DFT results

- rhombohedral Ga4Cr (R-3m): r2SCAN meta-GGA D(E) averaged from about 0.4 eV below to about 0.4 eV above EF 0.210 states/eV per atom
- tetragonal SnCuAg2S4 (I-4), As replacing S (As(S)), 25% As doping: r2SCAN+D3(BJ)-ATM+SOC D(E) averaged from about 0.4 eV below to about 0.4 eV above EF 0.513 states/eV per atom
- monoclinic InCo2FeN (P2/m), Cr replacing Co (Cr(Co)), substituted fraction x = 1/12: DFT (PBEsol) D(E) averaged from about 0.4 eV below to about 0.4 eV above EF 0.997 states/eV per atom, spin polarization near the Fermi level -25.32 %, cell spin magnetic moment 15.66 μ_B, largest local magnetic moment (spin contribution) 1.557 μ_B
- W3Mo (Fm-3m): HSE06 hybrid DFT (remark: doubtful) D(E) averaged from about 0.4 eV below to about 0.4 eV above EF 0.383 states/eV per atom
- hexagonal Ga3Ir2Ti3 (P-62m), neutral Ti antisite on the Ir site (Ti(Ir)), 24 atoms/cell: TASK D(E) averaged from about 0.4 eV below to about 0.4 eV above EF 0.582 states/eV per atom
- orthorhombic Sn2PtCo3U4 (Amm2): rVV10 D(E) averaged from about 0.4 eV below to about 0.4 eV above EF 2.046 states/eV per atom, spin polarization near the Fermi level 58.67 %, largest local magnetic moment (spin contribution) 1.529 μ_B
- tetragonal PtNb2Si2 (P4/mbm), neutral vacancy on the Nb sublattice (V(Nb)), 30 atoms/cell: rev-vdW-DF2 D(E) averaged from about 0.4 eV below to about 0.4 eV above EF 0.507 states/eV per atom
- Ti3MoCo2 (P4/mmm): AM05 D(E) averaged from about 0.4 eV below to about 0.4 eV above EF 0.932 states/eV per atom